With r²SCAN+rVV10, we obtain for BaCdPoO (P6_3mc) a minimum cadmium–oxygen bond distance d_min of 2.12 Å, a minimum barium–oxygen bond distance d_min of 2.64 Å and a minimum cadmium–polonium bond distance d_min of 2.88 Å. Calculations on Ce2ThS5 (Pnma) with r2SCAN meta-GGA yield a calculated band gap of 0.60 eV.